Calculations on gaseous CrO2 (name: chromium dioxide) with binary-encounter-Bethe (BEB) theory on G0W0 levels//ωB97X-D3(BJ) (remark: not checked against measurements) yield an electron-impact ionization rate coefficient (Maxwellian electrons, kT = 2 eV) of 1.4e-16 m³/s, an electron-impact ionization rate coefficient (Maxwellian electrons, kT = 3 eV) of 1.3e-15 m³/s, an electron-impact ionization rate coefficient (Maxwellian electrons, kT = 5 eV) of 8.6e-15 m³/s and an electron-impact ionization rate coefficient (Maxwellian electrons, kT = 10 eV) of 4.5e-14 m³/s. Calculations on gaseous RuBr2(CO)4 (name: dibromotetracarbonylruthenium) with binary-encounter-Bethe (BEB) theory on G0W0 levels//ωB97X-D3(BJ) (remark: not checked against measurements) yield an electron-impact ionization rate coefficient (Maxwellian electrons, kT = 2 eV) of 9.8e-16 m³/s, an electron-impact ionization rate coefficient (Maxwellian electrons, kT = 3 eV) of 6.9e-15 m³/s, an electron-impact ionization rate coefficient (Maxwellian electrons, kT = 5 eV) of 4e-14 m³/s and an electron-impact ionization rate coefficient (Maxwellian electrons, kT = 10 eV) of 1.9e-13 m³/s. Calculations on gaseous TeCl(NHtBu) (name: (tert-butylamido)chlorotellurium) with binary-encounter-Bethe (BEB) theory on Hartree-Fock orbitals with an ωB97M-V threshold (remark: not checked against measurements) yield an electron-impact ionization rate coefficient (Maxwellian electrons, kT = 2 eV) of 7.6e-16 m³/s, an electron-impact ionization rate coefficient (Maxwellian electrons, kT = 3 eV) of 5.1e-15 m³/s, an electron-impact ionization rate coefficient (Maxwellian electrons, kT = 5 eV) of 3e-14 m³/s and an electron-impact ionization rate coefficient (Maxwellian electrons, kT = 10 eV) of 1.5e-13 m³/s. Calculations on gaseous Mo(O)Et (name: ethyloxomolybdenum) with binary-encounter-Bethe (BEB) theory on G0W0 levels//ωB97X-D3(BJ) (remark: not checked against measurements) yield an electron-impact ionization rate coefficient (Maxwellian electrons, kT = 2 eV) of 7.7e-16 m³/s, an electron-impact ionization rate coefficient (Maxwellian electrons, kT = 3 eV) of 4.6e-15 m³/s, an electron-impact ionization rate coefficient (Maxwellian electrons, kT = 5 eV) of 2.4e-14 m³/s and an electron-impact ionization rate coefficient (Maxwellian electrons, kT = 10 eV) of 1e-13 m³/s. With binary-encounter-Bethe (BEB) theory on G0W0 levels//ωB97X-D3(BJ), we obtain for gaseous SiCpF (name: (cyclopentadienyl)fluorosilicon) (remark: not checked against measurements) an electron-impact ionization rate coefficient (Maxwellian electrons, kT = 2 eV) of 5.8e-16 m³/s, an electron-impact ionization rate coefficient (Maxwellian electrons, kT = 3 eV) of 4.1e-15 m³/s, an electron-impact ionization rate coefficient (Maxwellian electrons, kT = 5 eV) of 2.4e-14 m³/s and an electron-impact ionization rate coefficient (Maxwellian electrons, kT = 10 eV) of 1.2e-13 m³/s. With binary-encounter-Bethe (BEB) theory on G0W0 levels//ωB97X-D3(BJ), we obtain for gaseous SbH2(NHtBu) (name: (tert-butylamido)dihydridoantimony) (remark: not checked against measurements) an electron-impact ionization rate coefficient (Maxwellian electrons, kT = 2 eV) of 6.5e-16 m³/s, an electron-impact ionization rate coefficient (Maxwellian electrons, kT = 3 eV) of 4.8e-15 m³/s, an electron-impact ionization rate coefficient (Maxwellian electrons, kT = 5 eV) of 3e-14 m³/s and an electron-impact ionization rate coefficient (Maxwellian electrons, kT = 10 eV) of 1.5e-13 m³/s. Calculations on gaseous SbOCl (name: chlorooxoantimony) with binary-encounter-Bethe (BEB) theory on G0W0 levels//ωB97X-D3(BJ) (remark: not checked against measurements) yield an electron-impact ionization rate coefficient (Maxwellian electrons, kT = 2 eV) of 2.2e-16 m³/s, an electron-impact ionization rate coefficient (Maxwellian electrons, kT = 3 eV) of 1.9e-15 m³/s, an electron-impact ionization rate coefficient (Maxwellian electrons, kT = 5 eV) of 1.3e-14 m³/s and an electron-impact ionization rate coefficient (Maxwellian electrons, kT = 10 eV) of 6.8e-14 m³/s. Calculations on gaseous Ir(acac)(C4H6) (name: (acetylacetonato)(butadiene)iridium) with binary-encounter-Bethe (BEB) theory on G0W0 levels//ωB97X-D3(BJ) (remark: not checked against measurements) yield an electron-impact ionization rate coefficient (Maxwellian electrons, kT = 2 eV) of 2e-15 m³/s, an electron-impact ionization rate coefficient (Maxwellian electrons, kT = 3 eV) of 1.2e-14 m³/s, an electron-impact ionization rate coefficient (Maxwellian electrons, kT = 5 eV) of 6e-14 m³/s and an electron-impact ionization rate coefficient (Maxwellian electrons, kT = 10 eV) of 2.7e-13 m³/s. With binary-encounter-Bethe (BEB) theory on G0W0 levels//ωB97X-D3(BJ), we obtain for gaseous TiCl3(OSiH3) (name: trichloro(siloxo)titanium) (remark: not checked against measurements) an electron-impact ionization rate coefficient (Maxwellian electrons, kT = 2 eV) of 2.9e-16 m³/s, an electron-impact ionization rate coefficient (Maxwellian electrons, kT = 3 eV) of 3e-15 m³/s, an electron-impact ionization rate coefficient (Maxwellian electrons, kT = 5 eV) of 2.3e-14 m³/s and an electron-impact ionization rate coefficient (Maxwellian electrons, kT = 10 eV) of 1.3e-13 m³/s. Calculations on gaseous Zn(GeH3)Cl (name: chloro(germyl)zinc) with binary-encounter-Bethe (BEB) theory on G0W0 levels//ωB97X-D3(BJ) (remark: not checked against measurements) yield an electron-impact ionization rate coefficient (Maxwellian electrons, kT = 2 eV) of 2.9e-16 m³/s, an electron-impact ionization rate coefficient (Maxwellian electrons, kT = 3 eV) of 2.6e-15 m³/s, an electron-impact ionization rate coefficient (Maxwellian electrons, kT = 5 eV) of 1.7e-14 m³/s and an electron-impact ionization rate coefficient (Maxwellian electrons, kT = 10 eV) of 8.5e-14 m³/s. With binary-encounter-Bethe (BEB) theory on G0W0 levels//ωB97X-D3(BJ), we obtain for gaseous SiCl2(NH2)2 (name: diaminodichlorosilane) (remark: not checked against measurements) an electron-impact ionization rate coefficient (Maxwellian electrons, kT = 2 eV) of 2.9e-16 m³/s, an electron-impact ionization rate coefficient (Maxwellian electrons, kT = 3 eV) of 2.7e-15 m³/s, an electron-impact ionization rate coefficient (Maxwellian electrons, kT = 5 eV) of 1.9e-14 m³/s and an electron-impact ionization rate coefficient (Maxwellian electrons, kT = 10 eV) of 1e-13 m³/s. With binary-encounter-Bethe (BEB) theory on G0W0 levels//ωB97X-D3(BJ), we obtain for gaseous MoF3(NH2) (name: amidotrifluoromolybdenum) (remark: not checked against measurements) an electron-impact ionization rate coefficient (Maxwellian electrons, kT = 2 eV) of 1.8e-16 m³/s, an electron-impact ionization rate coefficient (Maxwellian electrons, kT = 3 eV) of 1.5e-15 m³/s, an electron-impact ionization rate coefficient (Maxwellian electrons, kT = 5 eV) of 1.1e-14 m³/s and an electron-impact ionization rate coefficient (Maxwellian electrons, kT = 10 eV) of 6.1e-14 m³/s. With binary-encounter-Bethe (BEB) theory on G0W0 levels//ωB97X-D3(BJ), we obtain for gaseous SeMe(iPr) (name: isopropyl(methyl)selenium) (remark: not checked against measurements) an electron-impact ionization rate coefficient (Maxwellian electrons, kT = 2 eV) of 7.5e-16 m³/s, an electron-impact ionization rate coefficient (Maxwellian electrons, kT = 3 eV) of 4.9e-15 m³/s, an electron-impact ionization rate coefficient (Maxwellian electrons, kT = 5 eV) of 2.7e-14 m³/s and an electron-impact ionization rate coefficient (Maxwellian electrons, kT = 10 eV) of 1.3e-13 m³/s. Calculations on gaseous GaMe(SiMe3) (name: methyl(trimethylsilyl)gallium) with binary-encounter-Bethe (BEB) theory on G0W0 levels//ωB97X-D3(BJ) (remark: not checked against measurements) yield an electron-impact ionization rate coefficient (Maxwellian electrons, kT = 2 eV) of 1.3e-15 m³/s, an electron-impact ionization rate coefficient (Maxwellian electrons, kT = 3 eV) of 7.1e-15 m³/s, an electron-impact ionization rate coefficient (Maxwellian electrons, kT = 5 eV) of 3.6e-14 m³/s and an electron-impact ionization rate coefficient (Maxwellian electrons, kT = 10 eV) of 1.6e-13 m³/s. Calculations on gaseous SiCl(OEt) (name: chloro(ethoxo)silicon) with binary-encounter-Bethe (BEB) theory on G0W0 levels//ωB97X-D3(BJ) (remark: not checked against measurements) yield an electron-impact ionization rate coefficient (Maxwellian electrons, kT = 2 eV) of 3.2e-16 m³/s, an electron-impact ionization rate coefficient (Maxwellian electrons, kT = 3 eV) of 2.7e-15 m³/s, an electron-impact ionization rate coefficient (Maxwellian electrons, kT = 5 eV) of 1.8e-14 m³/s and an electron-impact ionization rate coefficient (Maxwellian electrons, kT = 10 eV) of 9.7e-14 m³/s. Calculations on gaseous GeFBr (name: bromofluorogermylene) with binary-encounter-Bethe (BEB) theory on G0W0 levels//ωB97X-D3(BJ) (remark: not checked against measurements) yield an electron-impact ionization rate coefficient (Maxwellian electrons, kT = 2 eV) of 2.4e-16 m³/s, an electron-impact ionization rate coefficient (Maxwellian electrons, kT = 3 eV) of 2e-15 m³/s, an electron-impact ionization rate coefficient (Maxwellian electrons, kT = 5 eV) of 1.3e-14 m³/s and an electron-impact ionization rate coefficient (Maxwellian electrons, kT = 10 eV) of 6.4e-14 m³/s. With binary-encounter-Bethe (BEB) theory on G0W0 levels//ωB97X-D3(BJ), we obtain for gaseous Ti(NHtBu)(OMe)3 (name: (tert-butylamido)trimethoxotitanium) (remark: not checked against measurements) an electron-impact ionization rate coefficient (Maxwellian electrons, kT = 2 eV) of 7.8e-16 m³/s, an electron-impact ionization rate coefficient (Maxwellian electrons, kT = 3 eV) of 6.3e-15 m³/s, an electron-impact ionization rate coefficient (Maxwellian electrons, kT = 5 eV) of 4.2e-14 m³/s and an electron-impact ionization rate coefficient (Maxwellian electrons, kT = 10 eV) of 2.2e-13 m³/s. With binary-encounter-Bethe (BEB) theory on G0W0 levels//ωB97X-D3(BJ), we obtain for gaseous HfCl(OEt) (name: chloro(ethoxo)hafnium) (remark: not checked against measurements; the spin-orbit correction may lower a closed shell slightly too much) an electron-impact ionization rate coefficient (Maxwellian electrons, kT = 2 eV) of 1.4e-15 m³/s, an electron-impact ionization rate coefficient (Maxwellian electrons, kT = 3 eV) of 6.9e-15 m³/s, an electron-impact ionization rate coefficient (Maxwellian electrons, kT = 5 eV) of 3.2e-14 m³/s and an electron-impact ionization rate coefficient (Maxwellian electrons, kT = 10 eV) of 1.4e-13 m³/s. Calculations on gaseous MoOFCl (name: chlorofluorooxomolybdenum) with binary-encounter-Bethe (BEB) theory on G0W0 levels//ωB97X-D3(BJ) (remark: not checked against measurements) yield an electron-impact ionization rate coefficient (Maxwellian electrons, kT = 2 eV) of 1.7e-16 m³/s, an electron-impact ionization rate coefficient (Maxwellian electrons, kT = 3 eV) of 1.6e-15 m³/s, an electron-impact ionization rate coefficient (Maxwellian electrons, kT = 5 eV) of 1.2e-14 m³/s and an electron-impact ionization rate coefficient (Maxwellian electrons, kT = 10 eV) of 6.6e-14 m³/s. Calculations on gaseous BBr3(OMe2) (name: tribromo(dimethyl ether)boron) with binary-encounter-Bethe (BEB) theory on G0W0 levels//ωB97X-D3(BJ) (remark: not checked against measurements) yield an electron-impact ionization rate coefficient (Maxwellian electrons, kT = 2 eV) of 8.3e-16 m³/s, an electron-impact ionization rate coefficient (Maxwellian electrons, kT = 3 eV) of 6.3e-15 m³/s, an electron-impact ionization rate coefficient (Maxwellian electrons, kT = 5 eV) of 3.8e-14 m³/s and an electron-impact ionization rate coefficient (Maxwellian electrons, kT = 10 eV) of 1.8e-13 m³/s. Calculations on gaseous AlHBr (name: bromohydridoaluminium) with binary-encounter-Bethe (BEB) theory on G0W0 levels//ωB97X-D3(BJ) (remark: not checked against measurements) yield an electron-impact ionization rate coefficient (Maxwellian electrons, kT = 2 eV) of 4.6e-16 m³/s, an electron-impact ionization rate coefficient (Maxwellian electrons, kT = 3 eV) of 3.2e-15 m³/s, an electron-impact ionization rate coefficient (Maxwellian electrons, kT = 5 eV) of 1.8e-14 m³/s and an electron-impact ionization rate coefficient (Maxwellian electrons, kT = 10 eV) of 7.6e-14 m³/s. With binary-encounter-Bethe (BEB) theory on G0W0 levels//ωB97X-D3(BJ), we obtain for gaseous MnCp(CO)2(CNMe) (name: dicarbonyl(cyclopentadienyl)(methyl isocyanide)manganese) (remark: not checked against measurements) an electron-impact ionization rate coefficient (Maxwellian electrons, kT = 2 eV) of 1.4e-15 m³/s, an electron-impact ionization rate coefficient (Maxwellian electrons, kT = 3 eV) of 8e-15 m³/s, an electron-impact ionization rate coefficient (Maxwellian electrons, kT = 5 eV) of 4.2e-14 m³/s and an electron-impact ionization rate coefficient (Maxwellian electrons, kT = 10 eV) of 2e-13 m³/s. Calculations on gaseous AlH(nBu) (name: butylhydridoaluminium) with binary-encounter-Bethe (BEB) theory on G0W0 levels//ωB97X-D3(BJ) (remark: not checked against measurements) yield an electron-impact ionization rate coefficient (Maxwellian electrons, kT = 2 eV) of 8.7e-16 m³/s, an electron-impact ionization rate coefficient (Maxwellian electrons, kT = 3 eV) of 5.2e-15 m³/s, an electron-impact ionization rate coefficient (Maxwellian electrons, kT = 5 eV) of 2.8e-14 m³/s and an electron-impact ionization rate coefficient (Maxwellian electrons, kT = 10 eV) of 1.3e-13 m³/s. Calculations on gaseous GeH3 (name: germyl radical) with binary-encounter-Bethe (BEB) theory on G0W0 levels//ωB97X-D3(BJ) (remark: not checked against measurements) yield an electron-impact ionization rate coefficient (Maxwellian electrons, kT = 2 eV) of 2.7e-16 m³/s, an electron-impact ionization rate coefficient (Maxwellian electrons, kT = 3 eV) of 1.8e-15 m³/s, an electron-impact ionization rate coefficient (Maxwellian electrons, kT = 5 eV) of 1e-14 m³/s and an electron-impact ionization rate coefficient (Maxwellian electrons, kT = 10 eV) of 4.6e-14 m³/s.